DFT results

compound, space group, case, theory, remark, result
2H-MoSe2, -, Ag(Mo) center, DFT-HSE06, -, "nearest-neighbour Ag–Se distance, charge state +1 2.60 Å; Ag displacement from the ideal lattice site, charge state +1 0.29 Å; nearest-neighbour Ag–Se distance, charge state 0 2.48 Å; Ag displacement from the ideal lattice site, charge state 0 0.39 Å; nearest-neighbour Ag–Se distance, charge state -1 2.56 Å; Ag displacement from the ideal lattice site, charge state -1 0.31 Å"
GeAsSe, Pnna, Ag(i) center, DFT-HSE06, this charge state isn't settled, "nearest-neighbour Ag–Se distance, charge state +1 2.55 Å; nearest-neighbour Ag–Se distance, charge state -1 2.55 Å; nearest-neighbour Ag–Se distance, charge state -2 2.54 Å"